Compound; Case; Theory; Remark; Result
amorphous In-Ga-Zn oxide (In:Ga:Zn = 10:1:1); O atom (bonded to 4 In at 2.05 to 2.41 Å), defect-free, quenched sample 2; r2SCAN with semicore states; "such values missed their lab check; a learned potential made the glass"; C_Q (e²qQ/h) of ¹⁷O 2.03 MHz
amorphous InGaZnO4 (a-InGaZnO4); "O atom (bonded to 2 In and 1 Ga; 3.05 Å from the defect) at interstitial H (charge +1; as a hydroxyl; nearest metals Zn at 2.3 Å, Ga at 2.4 Å, Zn at 2.8 Å, In at 3.0 Å and Ga at 3.1 Å)"; HSE06 on r2SCAN geometries; "such values missed their lab check; a learned potential made the glass; the structure isn't a minimum in HSE06; includes a lasting rearrangement of the glass"; C_Q (e²qQ/h) of ¹⁷O 5.42 MHz
amorphous indium gallium zinc oxide with an atomic ratio of In:Ga:Zn = 2:1:1; O atom (bonded to 3 In and 1 Zn at 1.98 to 2.48 Å), defect-free, melt-quenched sample 3; LAK on r2SCAN geometries; "such values missed their lab check; a learned potential made the glass; the sign means little, as η is near 1"; C_Q (e²qQ/h) of ¹⁷O -1.00 MHz
amorphous indium gallium zinc oxide with an atomic ratio of In:Ga:Zn = 3:1:1; O atom (bonded to 2 In and 1 Ga at 1.83 to 2.18 Å), defect-free, melt-quenched sample 2; r2SCAN with semicore states; "such values missed their lab check; a learned potential made the glass"; C_Q (e²qQ/h) of ¹⁷O 3.76 MHz
amorphous In-Ga-Zn oxide (In:Ga:Zn = 3:1:2); "O atom (bonded to 3 In and 1 Ga; 3.76 Å from the defect) at an O vacancy (charge +2; the missing O was bonded to 2 In, 1 Ga and 1 Zn; nearest metals In at 2.1 Å, In at 2.3 Å, Ga at 2.4 Å, Zn at 2.9 Å and Ga at 3.3 Å)"; HSE06 on r2SCAN geometries; "such values missed their lab check; a learned potential made the glass; includes a lasting rearrangement of the glass"; C_Q (e²qQ/h) of ¹⁷O 3.20 MHz
amorphous In-Ga-Zn oxide (In:Ga:Zn = 3:2:1); O atom (bonded to 3 In at 2.09 to 2.17 Å), defect-free, quenched sample 1; r2SCAN; "such values missed their lab check; a learned potential made the glass"; "C_Q (e²qQ/h) of ¹⁷O 3.47 MHz; electric field gradient asymmetry parameter 0.87"
amorphous indium gallium zinc oxide with an atomic ratio of In:Ga:Zn = 5:1:3; O atom (bonded to 3 In at 2.04 to 2.12 Å), defect-free, melt-quenched sample 2; r2SCAN; "such values missed their lab check; a learned potential made the glass"; "C_Q (e²qQ/h) of ¹⁷O 4.78 MHz; electric field gradient asymmetry parameter 0.26"
amorphous indium gallium zinc oxide with an atomic ratio of In:Ga:Zn = 2:2:1; "O atom (of a hydroxyl; neighbours Zn at 2.09 Å (which has 4 O), In at 2.16 Å (6 O), Zn at 2.18 Å (6 O); H at 0.977 Å; 0.98 Å from the defect) at interstitial H (charge +1; as a hydroxyl; nearest metals Zn at 2.4 Å, Zn at 2.6 Å, In at 2.7 Å, In at 2.7 Å and In at 2.8 Å)"; r2SCAN; "such values missed their lab check; a learned potential made the glass"; "C_Q (e²qQ/h) of ¹⁷O -5.54 MHz; electric field gradient asymmetry parameter 0.56"